CdAl₂O₄ (Fd-3m), at the lattice parameters of CdGa₂O₄
functional: r2SCAN
calculated energy gap: 2.9 eV

In₃B₂AlSb₆ (C222)
functional: PBE+D3
remark: doubtful: it includes the strain energy of another functional's geometry
ΔHf: 0.2 eV per atom

ReO3-type WO₃, +0.8% equibiaxial strain in (111)
functional: PBE
E_strained − E_unstrained: 1.504 meV atom⁻¹
mean biaxial stress (tension positive): 2.331 GPa

In2TeS (Fmmm), -0.5% biaxial strain in the (001) plane
functional: PBEsol
volume per atom: 28 Å^3/atom

anatase-type SnO₂
functional: PBE0
calculated minimum direct band gap: 4.494 eV
experimental value: SnO2 (P42/mnm): band gap 3.6 eV (0 K)

ZrPtGe (F-43m)
functional: PBE
bulk modulus B0: 145 GPa

AlB₃N₄ (Pmm2), at p = 1.5 GPa
functional: r2SCAN+D3(BJ)
volume per atom: 10 Å^3/atom

MoZr₂N₃ (P-3m1)
functional: PET-MAD-S 1.6 (machine-learned potential)
G_VRH: 87.22 GPa
E_VRH: 233.1 GPa
elastic stiffness coefficient c11: 339.6 GPa
elastic stiffness coefficient c12: 188.3 GPa
elastic stiffness coefficient c13: 174.0 GPa
elastic stiffness coefficient c33: 380.9 GPa